Calculated properties

the gas-phase reaction Ag(OtBu) → Ag(OH) + Me2C=CH2
functional: ωB97M-V//PBE0-D3(BJ)
remark: not checked against measurements
reaction enthalpy at 298 K: 64.0 kJ/mol
Gibbs energy of reaction at 298 K and 1 bar: 13 kJ/mol
Gibbs energy of reaction at 500 K and 1 bar: -23 kJ/mol
Gibbs energy of reaction at 700 K and 1 bar: -59 kJ/mol

gas-phase reaction Al(N(CH3)2)2Br → Al(N(CH3)2)(CH3N)Br + CH3
functional: PBE0-D3(BJ)
remark: not checked against measurements
reaction enthalpy at 298 K: 353.8 kJ/mol
reaction entropy at 298 K and 1 bar: 192 J/(mol K)

exchange reaction HfF4(g) + Al(CH3)2Cl(g) → HfClF3(g) + Al(CH3)2F(g)
functional: PW6B95-D3(BJ)//ωB97X-D3(BJ)
remark: not checked against measurements
reaction enthalpy at 298 K: -2.8 kJ/mol

the gas-phase reaction BMe2(StBu) → BMe2(SH) + Me2C=CH2
functional: CCSD(T)//PBE0-D3(BJ)
remark: not checked against measurements
reaction enthalpy at 298 K: 69.2 kJ/mol

gas-phase reaction MoOBr3 → MoBr3 + O
functional: CCSD(T)//PBE0-D3(BJ)
remark: not checked against measurements
reaction enthalpy at 298 K: 592.0 kJ/mol

exchange reaction SnCl4(g) + SiH2Cl2(g) → SnHCl3(g) + SiHCl3(g)
functional: PBE0-D3(BJ)//ωB97X-D3(BJ)
remark: not checked against measurements
reaction enthalpy at 298 K: -25.6 kJ/mol

gas-phase reaction CH3CHCHN(CH3)CH3 → CH3N(CH3)CHCHCH2 + H
functional: optB88-vdW//PBE0-D3(BJ)
remark: not checked against measurements
reaction enthalpy at 298 K: 336.8 kJ/mol

exchange reaction WCl6(g) + Al(CH3)3(g) → W(CH3)Cl5(g) + Al(CH3)2Cl(g)
functional: PBE0-D3(BJ)//ωB97X-D3(BJ)
remark: not checked against measurements
reaction enthalpy at 298 K: -52.9 kJ/mol